* α-quartz SiO2 (P3221, #154), Fe interstitial defect, charge +2, spin 2, about C1 symmetry, nucleus: O with 2 Si at 1.67 Å and 1 Fe at 2.01 Å, 2.01 Å from the atom with the most spin, mean of 2 alike: DD-PBE0 on HSE06 geometries isotropic ¹⁷O hyperfine coupling a -6.68 MHz, axial ¹⁷O hyperfine coupling b (A∥ = a + 2b) -1.49 MHz, quadrupole coupling eQVzz/h of ¹⁷O -4.77 MHz, net spin on the atom (in its Voronoi cell) 0.047 electrons